Simulation summary

Within DFT-r2SCAN, Sc2CrPd9 (space group P4/mmm) is found to have a states at the Fermi level per eV per atom of its element (Sc 3d) of 0.35, a states at the Fermi level per eV per atom of its element (Cr 3d) of 1.51 and a states at the Fermi level per eV per atom of its element (Pd 4d) of 0.63.
BaAu$_{2}$In$_{3}$ (space group C2/m) was studied in DFT-r2SCAN, where its states at the Fermi level per eV per atom of its element (Ba 5d) equals 0.45, its states at the Fermi level per eV per atom of its element (Au 5d) equals 0.077, its states at the Fermi level per eV per atom of its element (In 5s) equals 0.069 and its states at the Fermi level per eV per atom of its element (In 5p) equals 0.39.
Within DFT-r2SCAN, Mg6RhPt2 (space group P-3m1) is found to have a states at the Fermi level per eV per atom of its element (Rh 4d) of 0.63 and a states at the Fermi level per eV per atom of its element (Pt 5d) of 0.27.
IrPd$_{5}$Zn$_{6}$ (space group Cmmm) was studied in DFT-r2SCAN, where its states at the Fermi level per eV per atom of its element (Ir 5d) equals 0.30, its states at the Fermi level per eV per atom of its element (Pd 4d) equals 0.19 and its states at the Fermi level per eV per atom of its element (Zn 3d) equals 0.007.